{"compound": "HfO2:Ba (Pca2₁, 3.12% cation-site substitution, 1.56% of O sites vacant for charge balance)", "system": "epitaxially strained to the (001) plane of the polar phase at +1% biaxial strain, in its own lowest-energy orientation, single Hf31BaO63 SQS", "method": "r²SCAN+rVV10", "effective coordination number of Ba": 6.9, "mean bond length of Ba [Å]": 2.595, "effective coordination number of Hf": 6.6, "mean bond length of Hf [Å]": 2.131, "effective coordination number of O": 3.3, "mean bond length of O [Å]": 2.131}
{"compound": "ZrO2:Ba (Pca2₁, 3.12% cation-site substitution, 1.56% of O sites vacant for charge balance)", "system": "(111) film, +3% epitaxial strain, one Zr31BaO63 SQS supercell", "method": "r²SCAN+rVV10", "effective coordination number of Ba": 7.0, "mean bond length of Ba [Å]": 2.618, "effective coordination number of Zr": 6.3, "mean bond length of Zr [Å]": 2.148, "effective coordination number of O": 3.2, "mean bond length of O [Å]": 2.150}
{"compound": "polar orthorhombic (Pca21) HfO2 with Ba on 6.25% of the cation sites and Mo on 6.25% of the cation sites", "system": "fully relaxed Hf28Ba2Mo2O64 supercell, one special quasi-random structure", "method": "r²SCAN+rVV10", "effective coordination number of Ba": 7.0, "mean bond length of Ba [Å]": 2.503, "effective coordination number of Hf": 6.5, "mean bond length of Hf [Å]": 2.129, "effective coordination number of Mo": 5.5, "mean bond length of Mo [Å]": 1.936}
{"compound": "Hf0.5Zr0.5O2:Ba (Pca2₁, 3.12% cation-site substitution, 1.56% of O sites vacant for charge balance)", "system": "(001) film, -3% epitaxial strain, one Zr16Hf15BaO63 SQS supercell", "method": "r²SCAN+rVV10", "effective coordination number of Ba": 6.9, "mean bond length of Ba [Å]": 2.575, "effective coordination number of Hf": 6.7, "mean bond length of Hf [Å]": 2.106, "effective coordination number of Zr": 6.6, "mean bond length of Zr [Å]": 2.121}